Computed values

DD-PBE0 run on interstitial H in amorphous In-Ga-Sn oxide (In:Ga:Sn = 1:1:1), mean over sites (remark: a learned potential made the glass; not checked against measurements; some of its traps are shallow in r2SCAN, and may ionise in a larger cell) finished: ΔE(hydride → OH beside 2 trapped e⁻, q = -1) = -1.05 eV
HISS run on H_i defect in amorphous In-W-Zn oxide, cation ratio In:W:Zn = 3:1:2, averaged across sites (remark: a learned potential made the glass; not checked against measurements) finished: ΔE(hydride → OH beside 2 trapped e⁻, q = -1) = -0.53 eV